Computed values

Crystal  Symmetry  System  Theory  Remark  Result
YLuN2  P-3m1  -1.2% biaxial strain in the (0001) plane  DFT-PBEsol  -  strain-induced change in total energy 5.235 meV per atom; mean in-plane stress σ<sub>∥</sub> (positive = tensile) -4.972 GPa
VCrPt6  P4/mmm  +0.75% biaxial strain in the (001) plane  MACE-MPA-0 (machine-learned potential)  -  strain-induced change in total energy 1.746 meV per atom; mean in-plane stress σ<sub>∥</sub> (positive = tensile) 2.414 GPa
SrCaMg<sub>4</sub>Al<sub>4</sub>N<sub>8</sub>  P1  +1.5% isotropic strain within the (001) plane  SevenNet-l3i5+D3(BJ) (machine-learned potential)  -  strain-induced change in total energy 4.055 meV per atom; mean in-plane stress σ<sub>∥</sub> (positive = tensile) 3.517 GPa
ScBi<sub>3</sub>Sb<sub>2</sub>Te<sub>9</sub>  P3m1  uniaxial [11-20] strain of +1%, laterally clamped  rev-vdW-DF2  -  strain-induced change in total energy 0.673 meV per atom; uniaxial stress (tension positive) 0.662 GPa
Cd<sub>2</sub>SeTe  P-4m2  +3% strain applied along the [100] axis  Stillinger-Weber (force field)  -  strain-induced change in total energy 5.322 meV per atom; uniaxial stress (tension positive) 1.848 GPa
Ge<sub>2</sub>Si<sub>3</sub>  Imma  -2% isotropic strain within the (010) plane  Tersoff (force field)  -  strain-induced change in total energy 10.53 meV per atom; mean in-plane stress σ<sub>∥</sub> (positive = tensile) -4.125 GPa
wurtzite GeC  P63mc  -2.25% biaxial strain in the (0001) plane  DFT-PBEsol  -  strain-induced change in total energy 19.82 meV per atom; mean in-plane stress σ<sub>∥</sub> (positive = tensile) -12.34 GPa
Au<sub>9</sub>InSn<sub>2</sub>  P-6m2  +3% (0001) biaxial strain, out-of-plane dimension fixed  DFT-PBEsol  doubtful  strain-induced change in total energy 18.90 meV per atom
ScInTe3  Cmc21  -4.5% uniaxial strain along [100], other dimensions held  rev-vdW-DF2  -  strain-induced change in total energy 13.08 meV per atom; uniaxial stress (tension positive) -2.916 GPa
cadmium selenide  P4<sub>2</sub>/mnm  +4.5% (100) biaxial strain, out-of-plane dimension fixed  Stillinger-Weber (force field)  -  strain-induced change in total energy 43.04 meV per atom; mean in-plane stress σ<sub>∥</sub> (positive = tensile) 4.721 GPa
InAlAs2  P3m1  -3% biaxial strain in the (11-20) plane, other dimensions held  DFT-PBEsol  -  strain-induced change in total energy 22.95 meV per atom; mean in-plane stress σ<sub>∥</sub> (positive = tensile) -5.064 GPa
Ti<sub>6</sub>C<sub>3</sub>N<sub>2</sub>  C2/m  -1% isotropic strain within the (010) plane  SevenNet-l3i5 (machine-learned potential)  -  strain-induced change in total energy 3.084 meV per atom; mean in-plane stress σ<sub>∥</sub> (positive = tensile) -4.558 GPa
Ti<sub>5</sub>Al<sub>2</sub>C<sub>3</sub>  R-3m  -2% isotropic strain within the (11-20) plane  SevenNet-l3i5 (machine-learned potential)  -  strain-induced change in total energy 9.866 meV per atom; mean in-plane stress σ<sub>∥</sub> (positive = tensile) -6.024 GPa
Pb<sub>4</sub>HgTe<sub>5</sub>  I4/mmm  +1% isotropic strain within the (001) plane  DFT-PBEsol  -  strain-induced change in total energy 2.063 meV per atom; mean in-plane stress σ<sub>∥</sub> (positive = tensile) 1.077 GPa
skippenite (Bi<sub>2</sub>Se<sub>2</sub>Te)  -  +2.4% strain applied along the [0001] axis  GFN1-xTB (tight binding)  -  strain-induced change in total energy 1.278 meV per atom; uniaxial stress (tension positive) 0.599 GPa
LaAg5Se4  C2/m  +1.6% biaxial strain in the (100) plane  DFT (r2SCAN)  -  strain-induced change in total energy 2.035 meV per atom; mean in-plane stress σ<sub>∥</sub> (positive = tensile) 0.855 GPa
C11b Cr<sub>2</sub>Al  -  uniaxial [100] strain of +2%, laterally clamped  PET-MAD-S 1.6 (machine-learned potential)  -  strain-induced change in total energy 4.314 meV per atom; uniaxial stress (tension positive) 5.597 GPa
Hg2MgSTe2  I-4m2  +1% biaxial strain in the (110) plane, other dimensions held  PET-OMat-S (machine-learned potential)  -  strain-induced change in total energy 1.558 meV per atom; mean in-plane stress σ<sub>∥</sub> (positive = tensile) 0.748 GPa
36H-silicon carbide  P3m1  -1.5% isotropic strain within the (0001) plane  r²SCAN+D3(BJ)  -  strain-induced change in total energy 9.436 meV per atom; mean in-plane stress σ<sub>∥</sub> (positive = tensile) -10.14 GPa
rock-salt yttrium nitride  -  uniaxial [001] strain of +1.5%, laterally clamped  DFT (r2SCAN)  -  strain-induced change in total energy 3.244 meV per atom; uniaxial stress (tension positive) 4.589 GPa
Fe<sub>2</sub>Co<sub>2</sub>Pd<sub>3</sub>  R3m  +2.4% isotropic strain within the (0001) plane  EAM (force field)  -  strain-induced change in total energy 13.56 meV per atom; mean in-plane stress σ<sub>∥</sub> (positive = tensile) 6.598 GPa
CuNb<sub>13</sub>O<sub>33</sub>  C2/m  +3% isotropic strain within the (100) plane  DFT-PBEsol  -  strain-induced change in total energy 21.28 meV per atom; mean in-plane stress σ<sub>∥</sub> (positive = tensile) 7.748 GPa
beta1-trinickel silicide  -  +1% isotropic strain within the (110) plane  GFN1-xTB (tight binding)  -  strain-induced change in total energy 1.058 meV per atom; mean in-plane stress σ<sub>∥</sub> (positive = tensile) 0.721 GPa
Ga<sub>3</sub>Al<sub>4</sub>N<sub>3</sub>As<sub>4</sub>  Imm2  applied [010]–[001] shear of +4.5%  MACE-MPA-0 (machine-learned potential)  doubtful: it relaxed to a cell whose proportions differ from the given one's by over 8%  strain-induced change in total energy 4.579 meV per atom; shear stress 1.891 GPa